DFT results

1. Mg4V2O9 (P-3c1): HSE06 theoretical least direct gap 3.56 eV